CCSD(T)//ωB97X-D3(BJ) run on gaseous C2H5Br, name: bromoethane finished: vertical ionization energy = 10.30 eV, adiabatic ionization energy = 10.22 eV
r2SCAN-D4//ωB97X-D3(BJ) run on gaseous CrF3, name: chromium trifluoride (remark: not checked against measurements) finished: vertical ionization energy = 11.05 eV, adiabatic ionization energy = 10.84 eV, vertical electron affinity = 1.07 eV, adiabatic electron affinity = 2.04 eV, anion vertical detachment energy = 3.12 eV
CCSD(T)//ωB97X-D3(BJ) run on gaseous AlMe2(OiPr), name: isopropoxodimethylaluminium (DMAI) (remark: not checked against measurements) finished: vertical ionization energy = 9.87 eV, adiabatic ionization energy = 9.02 eV
B2GP-PLYP-D3(BJ)//ωB97X-D3(BJ) run on gaseous AsO2Cl, name: chlorodioxoarsenic (remark: not checked against measurements) finished: vertical ionization energy = 12.21 eV, adiabatic ionization energy = 11.63 eV, vertical electron affinity = 1.34 eV, adiabatic electron affinity = 2.95 eV, anion vertical detachment energy = 3.91 eV
ωB97M-V//ωB97X-D3(BJ) run on gaseous BiS, name: bismuth monosulfide (remark: not checked against measurements) finished: vertical ionization energy = 7.86 eV, adiabatic ionization energy = 7.84 eV, vertical electron affinity = 1.45 eV, adiabatic electron affinity = 1.62 eV, anion vertical detachment energy = 1.65 eV
CCSD(T)//ωB97X-D3(BJ) run on gaseous ZrCl2(OH), name: dichloro(hydroxo)zirconium (remark: not checked against measurements) finished: vertical ionization energy = 7.62 eV, adiabatic ionization energy = 7.43 eV, vertical electron affinity = 0.97 eV, adiabatic electron affinity = 1.09 eV, anion vertical detachment energy = 1.35 eV
PBE0-D3(BJ)//ωB97X-D3(BJ) run on gaseous ReF, name: rhenium monofluoride (remark: not checked against measurements; includes a large, rough spin-orbit shift; a ground state's spin is unsure) finished: vertical ionization energy = 8.09 eV, adiabatic ionization energy = 8.06 eV, vertical electron affinity = 0.99 eV, adiabatic electron affinity = 1.19 eV
B2GP-PLYP-D3(BJ)//ωB97X-D3(BJ) run on gaseous GeCl2(SMe2), name: dichloro(dimethyl sulfide)germanium (remark: not checked against measurements) finished: vertical ionization energy = 8.89 eV, adiabatic ionization energy = 8.32 eV, adiabatic electron affinity (the anion is in loosely held pieces) = 0.90 eV, anion vertical detachment energy (the anion is in loosely held pieces) = 1.91 eV
ωB97M-V//ωB97X-D3(BJ) run on gaseous SbOF3, name: trifluorooxoantimony (remark: not checked against measurements) finished: vertical ionization energy = 12.14 eV, adiabatic ionization energy = 11.52 eV, vertical electron affinity = 1.81 eV, adiabatic electron affinity = 2.94 eV, anion vertical detachment energy = 4.48 eV
ωB97M-V//ωB97X-D3(BJ) run on gaseous ZnEt(NH2), name: amido(ethyl)zinc (remark: not checked against measurements) finished: vertical ionization energy = 8.90 eV, adiabatic ionization energy = 8.62 eV
PBE0-D3(BJ)//ωB97X-D3(BJ) run on gaseous ZrF3, name: zirconium trifluoride finished: vertical ionization energy = 8.24 eV
B2GP-PLYP-D3(BJ)//ωB97X-D3(BJ) run on gaseous SiH2BrI, name: bromoiodosilane finished: vertical ionization energy = 9.86 eV, adiabatic ionization energy = 9.61 eV
B2GP-PLYP-D3(BJ)//ωB97X-D3(BJ) run on gaseous C6F14, name: perfluorohexane finished: vertical ionization energy = 12.42 eV, adiabatic ionization energy = 11.75 eV
B2GP-PLYP-D3(BJ)//ωB97X-D3(BJ) run on gaseous Rh(Me-amd)(CO), name: carbonyl(N,N'-dimethylacetamidinato)rhodium (remark: not checked against measurements; an electronic state is unsure) finished: vertical ionization energy = 7.39 eV
CCSD(T)//ωB97X-D3(BJ) run on gaseous AlH3(NCMe), name: (acetonitrile)trihydridoaluminium (remark: not checked against measurements) finished: vertical ionization energy = 9.79 eV, adiabatic ionization energy = 8.59 eV, adiabatic electron affinity = 0.48 eV, anion vertical detachment energy = 1.81 eV
r2SCAN-D4//ωB97X-D3(BJ) run on gaseous SiH2(SH), name: dihydrido(sulfanyl)silicon (remark: not checked against measurements) finished: vertical ionization energy = 8.27 eV, adiabatic ionization energy = 7.46 eV, vertical electron affinity = 0.80 eV, adiabatic electron affinity = 1.57 eV, anion vertical detachment energy = 2.18 eV
B2GP-PLYP-D3(BJ)//ωB97X-D3(BJ) run on gaseous Cu(acac)(PF3), name: (acetylacetonato)(trifluorophosphine)copper (remark: not checked against measurements) finished: vertical ionization energy = 8.48 eV, adiabatic ionization energy = 8.05 eV, adiabatic electron affinity = 0.13 eV, anion vertical detachment energy = 2.95 eV
ωB97M-V//ωB97X-D3(BJ) run on gaseous YCl2I, name: dichloroiodoyttrium (remark: not checked against measurements) finished: vertical ionization energy = 9.87 eV, adiabatic ionization energy = 9.47 eV, adiabatic electron affinity = 1.58 eV
ωB97M-V//ωB97X-D3(BJ) run on gaseous V(NMe2)2, name: bis(dimethylamido)vanadium (remark: not checked against measurements) finished: vertical ionization energy = 6.47 eV, adiabatic ionization energy = 6.09 eV
PBE0-D3(BJ)//ωB97X-D3(BJ) run on gaseous CoCl2(AsH3), name: (arsine)dichlorocobalt (remark: not checked against measurements) finished: vertical ionization energy = 9.22 eV, vertical electron affinity = 1.82 eV, adiabatic electron affinity = 2.00 eV, anion vertical detachment energy = 2.23 eV
r2SCAN-D4//ωB97X-D3(BJ) run on gaseous AuMe(CO), name: carbonyl(methyl)gold (remark: not checked against measurements) finished: vertical ionization energy = 9.60 eV, adiabatic ionization energy = 9.37 eV, adiabatic electron affinity = 0.25 eV, anion vertical detachment energy = 0.94 eV
CCSD(T)//ωB97X-D3(BJ) run on gaseous Ga(iPr), name: isopropylgallium finished: vertical ionization energy = 7.45 eV
ωB97M-V//ωB97X-D3(BJ) run on gaseous Ni(CO)3(PH3), name: tricarbonyl(phosphine)nickel (remark: not checked against measurements; the double hybrid and the other functionals disagree) finished: vertical ionization energy = 7.84 eV, adiabatic ionization energy = 7.22 eV
B2GP-PLYP-D3(BJ)//ωB97X-D3(BJ) run on gaseous WCl5(NH2), name: amidopentachlorotungsten (remark: not checked against measurements) finished: vertical ionization energy = 10.34 eV, adiabatic ionization energy = 9.39 eV, adiabatic electron affinity = 3.61 eV, anion vertical detachment energy = 3.74 eV